First-principles data

- h-BN, boron-site vacancy (V_B), at the measured lattice, charge 0, spin 1/2, about C2v symmetry, nucleus: N with 2 B at 1.41 Å, 2.76 Å from the atom with the most spin: PBEsol on HSE06 geometries (remark: may be spin-contaminated) ¹⁴N Fermi contact hyperfine constant -35.2 MHz, dipolar hyperfine coupling T of ¹⁴N (A∥ = A_iso + 2T) -23.9 MHz, CQ(¹⁴N) 5.41 MHz, Voronoi spin population of the atom -0.493 electrons
- gaseous C2F5COF, name: pentafluoropropionyl fluoride: G0W0@ωB97X-D3(BJ)//ωB97X-D3(BJ) binding energy of occupied level 7 counted down from the HOMO, degenerate levels counted once 17.4 eV, binding energy of occupied level 8 counted down from the HOMO, degenerate levels counted once 18.0 eV, binding energy of occupied level 9 counted down from the HOMO, degenerate levels counted once 18.4 eV, binding energy of occupied level 10 counted down from the HOMO, degenerate levels counted once 18.7 eV
- gas-phase dissociative ionization e⁻ + Ni(dmae)2 → Ni(dmae)⁺ + dmae + 2 e⁻, dmae: 2-dimethylaminoethoxo: B2GP-PLYP-D3(BJ)//ωB97X-D3(BJ) (remark: not checked against measurements) minimum energy thermochemically required for the reaction at 0 K 11.19 eV
- In-Ga-Zn oxide (amorphous, 4:1:1 metal atomic ratio), O atom (neighbours Ga at 1.90 Å (which has 3 O), In at 2.12 Å (5 O), In at 2.47 Å (6 O); 3.36 Å from the defect) at an O vacancy holding one H (charge 0; as H on metal; the missing O was bonded to 3 In; nearest metals In at 1.9 Å, In at 2.3 Å, In at 2.8 Å, In at 3.1 Å and Ga at 3.1 Å): r²SCAN (remark: a learned potential made the glass; the structure isn't a minimum in HSE06; this form is never the stable one in HSE06) atomic s spin population ρs in the PAW sphere 0.008 electrons, p-projected spin density integrated over the atomic PAW sphere 0.090 electrons
- polar orthorhombic (Pca21) ZrO2 with N on 3.12% of the anion sites and compensating vacancies on 1.56% of the O sites, (001) film at -2% biaxial strain, Zr32O61N2 cell, uniform polarization reversal with the polar and spacer layers swapping roles: r²SCAN+rVV10 (remark: this method missed its lab check; real films switch at far lower fields) intrinsic Ec from the steepest slope of the path (forward) 10.2 MV/cm, Ec (intrinsic, max. path slope, backward) 6.1 MV/cm
- (100)-oriented Si (2×1 reconstruction, starting termination of one H per dimer atom, subsequent HCl uptake of 2.5 nm⁻²), recoil ejection of SiHCl from the surface, entire SiHCl fragment knocked perpendicularly away from the surface, initially held by 2 Si–Si bonds with its Si atom 3.12 Å lower than the highest atom, lateral cell area 1.18 nm², 0 K: r²SCAN molecular dynamics (remark: this method missed its lab check on differences between elements' cohesive energies; the threshold for a recoil of one of its atoms alone could be quite different) minimum recoil kinetic energy needed to escape the surface 6.94 eV, threshold recoil energy divided by the unrelaxed removal energy 1.50
- HfZrO4 in Pc, Al on Zr's site next to Si on Hf's site, polar orthorhombic phase, Hf and Zr in alternate (001) planes, charge 0, spin 1/2, about C1 symmetry, nucleus: Hf with 7 O at 2.09 to 2.25 Å, 3.66 Å from the atom with the most spin: HSE06 (remark: a lower, rearranged state exists; the isotropic part lacks core polarization) smallest-magnitude principal value of the ¹⁷⁷Hf hyperfine tensor -6.79 MHz, ¹⁷⁷Hf principal hyperfine coupling constant (middle by magnitude) -7.33 MHz, ¹⁷⁷Hf A-tensor eigenvalue of largest magnitude -7.62 MHz
- reaction Pt(CH3)2(CO)2* → Pt(CH3)2(CO)* + CO* on Si-terminated PtSi(011) (axes b < a < c) precovered with 5.7 Cl per nm², A = 1.58 nm²: r²SCAN+rVV10//rev-vdW-DF2 (remark: the same calculation in rev-vdW-DF2 missed its lab check on clean surfaces' barriers; it binds differently on the clean surface) change in transition-state energy from the clean surface, with both energies relative to the gas 2.06 eV
- dissociation of adsorbed HCHO into adsorbed CH₂ and O on F-precovered Rh(111) (11.9 F atoms per nm²), A = 1.01 nm²: RPBE//rev-vdW-DF2 (remark: the barrier may be too high, as the path starts above the reactants' lowest state; the layer rearranges into a higher form than its reference, and a lower one may exist) Ea from the adsorbed reactant 3.64 eV, reverse activation energy relative to the separately adsorbed products 2.34 eV, apparent activation barrier, referenced to the gas-phase reactant 3.27 eV, change in transition-state energy from the clean surface, with both energies relative to the gas 2.49 eV
- 4H-SiC, chromium in an interstitial position (Crᵢ), 4H, q = +1, 1 unpaired spin(s): HSE06 on-site force constant of Cr along the softest direction 23.7 eV/Å², intermediate principal value of the onsite force-constant tensor Φii of the chromium atom 33.0 eV/Å², on-site spring constant k_max of chromium in the direction of greatest stiffness 33.0 eV/Å²
- shorted MIM capacitor with a wurtzite Al₀.₆₇Sc₀.₃₃N(0001) dielectric and Al(111) electrodes, 8 cation planes thick, ordered alloy with zigzag chains of the rarer cation, fcc Al strained to fit the film, abrupt single-domain model, polarized from bottom to top, with one N vacancy in the outermost layer at the top interface, one per 55 Å², neutral cell, planes counted from the interface that the polarization points away from: r²SCAN+rVV10 (remark: not checked against measurements; an electrode reconstructed) mean Bader charge per cation in cation plane 1 2.22 e, mean Bader charge per cation in cation plane 2 2.23 e, mean Bader charge per cation in cation plane 3 2.22 e, mean Bader charge per cation in cation plane 4 2.23 e, mean Bader charge per cation in cation plane 5 2.23 e, mean Bader charge per cation in cation plane 6 2.23 e
- gas-phase dissociative electron attachment e⁻ + Co(CO)2(NO)(NMe3) → Co(CO)2(NMe3) + NO⁻: ωB97M-V//ωB97X-D3(BJ) (remark: not checked against measurements; spin-contaminated) minimum energy thermochemically required for the reaction at 0 K 1.72 eV
- elementary step N₂O(ad) → NO(ad) + N(ad) on acac-modified Ir(111) (ligand density 3.1 nm⁻²), 1.61 nm² cell, acac: acetylacetonate: rev-vdW-DF2 (remark: not checked against measurements; an adsorbed state may be short-lived; the layer rearranges into a lower form than its reference; the layer has a lower arrangement that the search missed; the search may have missed a lower arrangement of the layer) reaction energy with each species adsorbed separately -0.65 eV
- PF₃ at Ni-terminated Ni₂Si(100) (δ phase, b < a < c axis convention) precovered by 15.3 Si per nm², A = 1.05 nm²: RPBE//rev-vdW-DF2 (remark: the same calculation in rev-vdW-DF2 missed its lab check on clean surfaces; it binds differently on the clean surface) change in adsorbate binding energy from the clean surface (positive = weakened, negative = strengthened) 1.33 eV
- AlRu in Pm-3m, scandium at the ruthenium position (Sc_Ru): RPBE on r²SCAN geometries (remark: not checked against measurements) dissolution energy of Sc with elemental bulk Sc and Ru as reference states 0.33 eV
- a-Ga-Zn-O (cation ratio Ga:Zn = 2:1), Ga atom (bonded to 4 O; 3.43 Å from the defect) at interstitial H (charge -1; as H on metal; nearest metals Ga at 1.6 Å, Ga at 2.7 Å, Zn at 2.8 Å, Zn at 3.0 Å and Ga at 3.0 Å): HSE06 on r²SCAN geometries (remark: such values missed their lab check; a learned potential made the glass; usually not the lowest form at this charge; includes a lasting rearrangement of the glass) C_Q(⁷¹Ga) -15.6 MHz
- V_O defect in the interface region of GeO₂ on Ge(001), 2.1 Å into the amorphous GeO2 from interface 1, total charge 0, reaction: Ge-Ge + HF → Ge-F + H-Ge: RPBE (remark: one path at one site in one model; not checked against measurements) energy of the transition state with respect to the neutral site plus free HF 2.25 eV, formation energy of the final state from the neutral site and gas-phase HF 0.76 eV
- V_O with added H near the a-HfO₂/a-SiO₂ interface, 1.5 Å deep in a-SiO₂, measured from interface 1: r²SCAN (remark: one site in one model; a metastable level in HSE06; the defect moves or rebonds away from this site; includes a wider rearrangement of the stack; the same calculation in HSE06 missed its lab check) ε(0/-1) − E_VBM, a-HfO₂ 2.64 eV
- monoclinic HfO₂, sulfur-copper pair (S_O–Cuᵢ), q = +1, 3-fold coordinated O site, host O–Hf bond lengths 2.04–2.14 Å: r²SCAN (remark: such values missed their lab check) initial-state O 1s core-level binding energy shift relative to the pristine crystal for an atom 4.3 Å from the defect center 0.48 eV
- unsaturated Ge bond with Ge_2Si back-bonds near the SiO₂/Si₀.₂₅Ge₀.₇₅(001) interface, Si₀.₂₅Ge₀.₇₅ being strain-free, 0.5 Å into the Si0.25Ge0.75 from interface 2, total charge 0, reaction: Ge-H → bare Ge + H in a nearby bond: HSE06 (remark: one path at one site in one model; more than one step, with one saddle converged; this method missed its lab check) ETS − EIS 2.12 eV, backward barrier 0.72 eV
- Ru-for-Si substitution at the CSL interface of tetragonal MoSi₂(110) and TiN(111) (Ti-terminated), Γ = 1/0.71 atoms/nm², 4:9 interface supercell, twisted by 0.1°, TiN lattice strained 0.9% and 0.6%: r²SCAN (remark: this method missed its lab check; an idealized interface, with no sites tried inside the TiN; may not be fully relaxed; the conductor would break within itself first) effect of solute on work of separation, per solute atom, Rice-Wang (positive = cohesion-enhancing, negative = embrittling), TiN-side fracture surface carrying the solute 0.45 eV, W_sep(segregated) − W_sep(clean) per unit area, solute on the TiN fracture surface 0.10 J/m2
- zinc blende SiGe, cobalt in an interstitial position (Coᵢ), an ordered alloy, charge +1, spin 1, about Td symmetry, nucleus: Ge with 4 Si at 2.40 to 2.44 Å and 1 Co at 2.81 Å, 2.81 Å from the atom with the most spin, mean of 6 alike: r²SCAN on HSE06 geometries Voronoi spin population of the atom -0.005 electrons
- amorphous InGaZnO₄ surface model (OH coverage = 6.9 nm⁻²), band of the torsion of OH bonded to Ga (one mode per cell) at the reacting site before the step O-H* + O-AlMe2* → (O)2AlMe* + CH4 (earlier: AlMe3 monomer binds at O-H and loses Me as CH4), simulation cell of 1.2 nm²: PBEsol (remark: not checked against measurements; one small patch, and a learned potential made the glass) IIR per cell (E ⊥ surface) 11 km/mol
- net reaction WCl₆(gas) + 6 HI(gas) → W(solid) + 3 I2(gas) + 6 HCl(gas): rev-vdW-DF2 (remark: this method missed its lab check, putting depositions too far uphill) ΔE_elec of reaction 1.32 eV, free energy change of the reaction at 200 °C, 1 bar of each gas 0.12 eV, free energy change of the reaction at 300 °C, 1 bar of each gas -0.16 eV, free energy change of the reaction at 400 °C, 1 bar of each gas -0.42 eV